{"compound": "Ba2PdNiSb2", "space_group": "P-6m2", "system": "-1.2% biaxial strain in the (0001) plane", "method": "v2-sregTM", "near-Fermi-level density of states (DOS, window half-width ≈ 0.2 eV) [states/eV per atom]": 0.738, "spin polarization near the Fermi level [%]": -20.06, "largest atomic spin magnetic moment [Bohr magnetons]": 0.192}
{"compound": "Al₅Co₄Mo", "space_group": "P4/mmm", "system": "(100) in-plane biaxial strain of -3%", "method": "HSE06 hybrid DFT", "remark": "doubtful: the average over energy may be far from the value at the Fermi level itself, and can even change the other way", "near-Fermi-level density of states (DOS, window half-width ≈ 0.2 eV) [states/eV per atom]": 0.231}
{"compound": "simple hexagonal germanium", "method": "DFT-LDA", "near-Fermi-level density of states (DOS, window half-width ≈ 0.2 eV) [states/eV per atom]": 0.396, "mean magnitude of the group velocity on the Fermi surface [10⁵ m/s]": 15.31}
{"compound": "TiPt2Al4", "space_group": "R-3m", "system": "-0.75% biaxial strain in the (11-20) plane", "method": "r2SCAN meta-GGA", "near-Fermi-level density of states (DOS, window half-width ≈ 0.2 eV) [states/eV per atom]": 0.470, "spin polarization near the Fermi level [%]": 61.12, "largest atomic spin magnetic moment [Bohr magnetons]": 0.724, "strain-induced change in total energy [meV/atom]": 0.853, "⟨σ_∥⟩ (tension positive) [GPa]": -1.652}
{"compound": "Ni₃Pt₃GeSi₂", "space_group": "I4̄m2", "system": "external pressure of 6 GPa", "method": "MS2", "near-Fermi-level density of states (DOS, window half-width ≈ 0.2 eV) [states/eV per atom]": 0.302}
{"compound": "Au₄Ti", "space_group": "I4/m", "method": "DFT-LDA", "near-Fermi-level density of states (DOS, window half-width ≈ 0.2 eV) [states/eV per atom]": 0.690}
{"compound": "V₄Ti₃Nb₂", "space_group": "P3̄m1", "system": "(0001) in-plane biaxial strain of +2%", "method": "AM05", "near-Fermi-level density of states (DOS, window half-width ≈ 0.2 eV) [states/eV per atom]": 1.140}
{"compound": "TiB2", "space_group": "P6/mmm", "system": "on the lattice of CrB2", "method": "LAK", "near-Fermi-level density of states (DOS, window half-width ≈ 0.2 eV) [states/eV per atom]": 0.121}
{"compound": "Ge₃S₄Te₂", "space_group": "P3m1", "system": "(0001) in-plane biaxial strain of +1%", "method": "PBEsol+D3(BJ)", "near-Fermi-level density of states (DOS, window half-width ≈ 0.2 eV) [states/eV per atom]": 0.521}
{"compound": "Al₃Cu₃PtCo", "space_group": "P4mm", "system": "keeping the CoPtNi₃Al₃ lattice", "method": "PBEsol+SOC", "near-Fermi-level density of states (DOS, window half-width ≈ 0.2 eV) [states/eV per atom]": 0.322, "largest atomic spin magnetic moment [Bohr magnetons]": 0.376, "maximum absolute site-resolved orbital moment m_orb [Bohr magnetons]": 0.018}
{"compound": "MnCrV₂", "space_group": "Fm3̄m", "method": "SOGGA11", "near-Fermi-level density of states (DOS, window half-width ≈ 0.2 eV) [states/eV per atom]": 0.689, "mean magnitude of the group velocity on the Fermi surface [10⁵ m/s]": 3.994, "VRH shear modulus G [GPa]": 89.15, "aggregate Young's modulus Y (VRH) [GPa]": 232.6, "elastic stiffness c11 [GPa]": 378.9, "elastic stiffness c12 [GPa]": 108.5}
{"compound": "Hg₃SnSTe₃", "space_group": "P3m1", "system": "keeping the SnCd₃STe₃ lattice", "method": "WC", "near-Fermi-level density of states (DOS, window half-width ≈ 0.2 eV) [states/eV per atom]": 0.061}
{"compound": "AlIr₇", "space_group": "I4/mmm", "system": "keeping the Ni₇Al lattice", "method": "r2SCAN meta-GGA", "near-Fermi-level density of states (DOS, window half-width ≈ 0.2 eV) [states/eV per atom]": 0.484}
{"compound": "Pt₄GeTe₅", "space_group": "R3̄m", "system": "(112̄0) in-plane biaxial strain of +1.2%", "method": "r2SCAN meta-GGA", "near-Fermi-level density of states (DOS, window half-width ≈ 0.2 eV) [states/eV per atom]": 0.464, "strain-induced change in total energy [meV/atom]": 3.208, "⟨σ_∥⟩ (tension positive) [GPa]": 1.892}
{"compound": "BaPd2Cd", "space_group": "Pmmn", "system": "on the lattice of BaPd2Ga", "method": "DFT (PBEsol)", "near-Fermi-level density of states (DOS, window half-width ≈ 0.2 eV) [states/eV per atom]": 0.379}
{"compound": "PdZn₆Co", "space_group": "P4/mmm", "system": "external pressure of 20 GPa", "method": "SCAN", "near-Fermi-level density of states (DOS, window half-width ≈ 0.2 eV) [states/eV per atom]": 0.435}
{"compound": "V₄C₂SnGe", "space_group": "P6̄m2", "method": "r2SCAN meta-GGA", "remark": "doubtful: the average over energy may be far from the value at the Fermi level itself, and can even change the other way", "near-Fermi-level density of states (DOS, window half-width ≈ 0.2 eV) [states/eV per atom]": 0.680}
{"compound": "Al₄CoNi", "space_group": "P3m1", "method": "MS-B86bl", "remark": "doubtful", "near-Fermi-level density of states (DOS, window half-width ≈ 0.2 eV) [states/eV per atom]": 0.440}
{"compound": "NiW₂Ta₃", "space_group": "Cmmm", "method": "WC", "near-Fermi-level density of states (DOS, window half-width ≈ 0.2 eV) [states/eV per atom]": 0.900}
{"compound": "fluorite-type neptunium dihydride", "system": "biaxially strained by +2.4% in the (001) plane, cell otherwise fixed", "method": "r²SCAN+SOC", "remark": "not the ground state", "near-Fermi-level density of states (DOS, window half-width ≈ 0.2 eV) [states/eV per atom]": 1.027, "largest atomic spin magnetic moment [Bohr magnetons]": 3.392, "maximum absolute site-resolved orbital moment m_orb [Bohr magnetons]": 1.570}
{"compound": "Ta4Mo3", "space_group": "C2/m", "system": "-1% biaxial strain in the (001) plane", "method": "DFT (PBEsol)", "near-Fermi-level density of states (DOS, window half-width ≈ 0.2 eV) [states/eV per atom]": 0.682, "strain-induced change in total energy [meV/atom]": 4.292, "⟨σ_∥⟩ (tension positive) [GPa]": -3.932}
{"compound": "ZrVS₂Se₂", "space_group": "P3̄m1", "system": "external pressure of 1 GPa", "method": "revTPSS", "remark": "doubtful: the average over energy may be far from the value at the Fermi level itself, and can even change the other way", "near-Fermi-level density of states (DOS, window half-width ≈ 0.2 eV) [states/eV per atom]": 0.334, "spin polarization near the Fermi level [%]": 61.40}
{"compound": "CdIn₆Sr₂", "space_group": "P3̄m1", "method": "DFT-LDA", "near-Fermi-level density of states (DOS, window half-width ≈ 0.2 eV) [states/eV per atom]": 0.441}
{"compound": "TiZrTe₄", "space_group": "P2/m", "system": "(100) in-plane biaxial strain of -1.2%", "method": "r²SCAN+rVV10", "remark": "doubtful: the average over energy may be far from the value at the Fermi level itself, and can even change the other way", "near-Fermi-level density of states (DOS, window half-width ≈ 0.2 eV) [states/eV per atom]": 0.305}